Calculations on CaCu5-type YNi₅ with r2SCAN meta-GGA yield a magnetic moment per atom of 0.32 μ_B/atom.

With r2SCAN+rVV10, we obtain for triclinic Ca₂ZrTiGe₂O₁₀ (P-1, triclinic) a magnetic moment per atom of 0.00 μ_B/atom.

Calculations on rhombohedral Bi₂Se₃ (bismuth selenide) (R-3m, rhombohedral) with DFT-LDA yield a magnetic moment per atom of 0.00 μ_B/atom.

With HSE06 hybrid DFT, we obtain for thortveitite-type Mg2As2O7 (C2/m) a magnetic moment per atom of 0.00 μ_B/atom.